formula	symmetry	method	remark	magnetic moment per atom [Bohr magnetons per atom]
stannite Cu₂ZnGeTe₄	-	r2SCAN+rVV10	-	0.00
Ba5 F1 Ge4 H5 Pd2 Rh2	No. 119	GGA-PBEsol	-	0.00
Be2 C2 Ti1	No. 164	r²SCAN	-	0.00
Br2 Cs1 Lu1 O3 Se1	No. 14	HSE	-	0.00
Ag1 Al1 Ge1 O4	No. 82	r2SCAN+rVV10	-	0.00
Be2 O3 Pd1	No. 131	r²SCAN	-	0.00
Ag3 In4 Na1 S8	No. 166	HSE	-	0.00
Ba1 Cu2 O4	No. 65	r2SCAN+rVV10	-	0.00
La3Ti2Ge4N11	P4bm	r²SCAN	-	0.00
As4 B2 Ge1 O13 Si1	No. 1	r2SCAN0	-	0.00
C2 Co1 Nd1	No. 38	r²SCAN	4f moments left out	0.00
Ag1 Cs3 Ga1 Sb3 Zn1	No. 174	HSE06+D3	-	0.00
Li2La2Pr4Ga	I4/mmm	GGA-PBEsol	4f moments left out	0.00
Ba6Sr3Pb3Cu6Sn6Sb2S32	R3	HSE	-	0.00
Au1 Mn2	No. 139	r²SCAN	-	0.00
Sc2Zr3Te6	P-31m	r2SCAN+rVV10	the magnetic order is undecided	0.00
Na1 Sb1	No. 14	r2SCAN+rVV10	-	0.00
Zr3Ta3C	Fd-3m	r²SCAN	-	0.00
H1 Mo1 Na1 O5 Zn1	No. 62	r2SCAN+rVV10	-	0.00
Cu1 Pd3 Zn5	No. 162	r²SCAN	-	0.00
Ge1 I5 La4	No. 12	r2SCAN+rVV10	-	0.00
B1 Li1 Se2	No. 115	r2SCAN+rVV10	-	0.00
Ge1 N1 O3 P1	No. 1	r²SCAN	-	0.00
Al3 In4 P7	No. 44	r²SCAN	-	0.00
As4 Y2 Zn1	No. 115	GGA-PBEsol	-	0.00
orthorhombic WO2	Pnma	r²SCAN	-	0.00
Co4Sn6Te3S3	R-3	r²SCAN	-	0.00
corundum-type Mg₄Ta₂O₉	-	HSE	-	0.00
Pr4 Si5 Zn3	No. 187	r²SCAN	4f moments left out	0.00
Fe7TaO12	P1	r²SCAN	-	0.25
Al4 Cu1 Tb12	No. 229	r²SCAN	4f moments left out	0.00
Cs3 Hf2 K1 O6	No. 40	r²SCAN	-	0.00